Computed values

Within r2SCAN+rVV10, an unsupported 8-cation-layer slab model of the (01-12) surface of α-Al2O3 (corundum, R-3c) (indexed on a 4.8 × 4.8 × 13.0 Å cell, 2×2 cell, bare, 2 Mg for Al and 1 O vacancy per 97 Å² cell, dopants in the second cation layer) (remark: not checked against measurements; includes a move of the O vacancy to the surface) is found to have a solution energy (taking up rock-salt MgO and giving off corundum) of 0.679 eV per Mg and a change in the vacuum level difference across the slab relative to the undoped slab (surface closer to the dopants minus surface farther away) of -0.19 eV. Within r2SCAN+rVV10, a free-standing Hf0.5Zr0.5O2 slab (parent phase: monoclinic P21/c, orientation: (-111), cation layers: 6) (Hf–Zr alternating planes, no adsorbates, 1 Mg_Hf + 1 V_O / 44 Å², dopants in cation layer 2 counted from the surface) (remark: not checked against measurements; includes a move of the O vacancy to the surface) is found to have a Mg doping energy relative to NaCl-structure MgO as reactant and monoclinic HfO2 as product of 1.380 eV per Mg and a change in the vacuum level difference across the slab relative to the undoped slab (surface closer to the dopants minus surface farther away) of -0.70 eV.